First-principles data

We ran PBE on ZrTi3S2O6 in C2/m and found that its volume is 13 Å³ per atom.